DFT results

At the RPBE//rev-vdW-DF2 level, SiHCl3* → SiHCl2* + Cl* on the Si-terminated TaSi2(10-12) surface with 7.9 CH3O/nm² preadsorbed (surface cell area 1.53 nm²) (remark: the surface itself rearranges; the layer rearranges into a lower form than its reference; an adsorbed state may be short-lived; the layer has a lower arrangement that the search missed; counts from the reactant's rearranged layer; the top may be too high, as its layer is in a higher form than the reactant's; the search may have missed a lower arrangement of the layer; may include a further rebuilding of the surface; the barrier may be too low, as DFT didn't follow the whole path; the reactant is unbound in this method, so this means little; the top lies below the separated reactants or products) shows an activation barrier from the adsorbed reactant of 1.21 eV.
According to harmonic transition-state theory on RPBE//rev-vdW-DF2, Ir(acac)(CO)2(ads) → Ir(CH3C(O)CC(CH3)O)(CO)2(ads) + H(ads) on Ir(211) at a preadsorbed CH3 coverage of 6.6 nm⁻² (1.82 nm² cell, acac: acetylacetonate) (remark: may be too fast, as any rise to the separated fragments isn't counted) has a log10 of the reaction probability per collision from the gas (300 °C, if the layer doesn't block it) of -28.4.